| crystal | case | functional | Ti-N Wiberg bond order (bond to the leaving group) | intrinsic atomic orbital charge on the central Ti [e] | intrinsic atomic orbital charge on the leaving N [e] |
|---|---|---|---|---|---|
| third transition state in the aqueous cleavage of the Ti-N bond of Ti(NH2)3-NHTi(NH2)3 (a cluster model of a nitrogen-rich nitride of Ti) by HO2⁻ (keeping its O-O bond) | 3 further explicit waters, etchant at 1 mol/L, a path on which the metal first binds the new group; at this point: H transfer | ωB97M-V/SMD//B3LYP-D4 | 0.48 | 1.33 | -0.95 |